hydroxylated anatase TiO2(001), with 4.7 terminal OH per nm², surface Ti atom (bonded to 5 O, and to Cl of the adsorbate; 1.6 Å below the adsorbate-free surface's top heavy atom) beside intact adsorbed MoO2Cl2, coverage 0.78 per nm² by r2SCAN ΔSCF on r2SCAN+rVV10 geometries (remark: its lab check passed, but had no case like this; the real surface's full reconstruction is left out; its calibration, in a metal, may not carry over; less sure for a transition metal in a compound) -> Ti 2p3/2 BE (vs. E_vac of the adsorbate-free surface, one-point calibration to experiment) 463.44 eV
Ge(001)-(2×1):Cl, reaction H(g) + Cl* → HCl(g) (abstraction by a radical) at a surface Sn atom next to Ge, 2.56 nm² cell by transition-state theory on HSE06-D3(BJ)//r2SCAN+rVV10 with a CCSD(T) cluster correction (remark: r2SCAN+rVV10 missed its lab check on barriers) -> log10 r (r in s⁻¹ per free site), from the gas phase at 1 Torr and 300 °C 5.1, log10 r (r in s⁻¹ per free site), from the gas phase at 1 Torr and 400 °C 5.3, log10 r (r in s⁻¹ per free site), from the gas phase at 1 Torr and 500 °C 5.4
reaction of adsorbed N2H4 with adsorbed F to give adsorbed NH2NH and adsorbed HF on Ru(0001) pre-covered with 11.8 F atoms per nm², 1.02 nm² cell by harmonic transition-state theory on optB88-vdW//rev-vdW-DF2 (remark: the same calculation in rev-vdW-DF2 missed its lab check on clean surfaces' barriers; an adsorbed state may be short-lived) -> log10 of the backward rate constant in site⁻¹ s⁻¹ at 300 °C and unit coverages 3.5
reaction Mo((CH3)3CN)Cl2* → Mo((CH3)3CN)Cl* + Cl* on Mo(110) by r2SCAN+rVV10//rev-vdW-DF2 (remark: this method puts whole depositions too far uphill; a bond is so stretched that an adsorbate may be little more than its pieces) -> ΔrE for separately adsorbed species -0.76 eV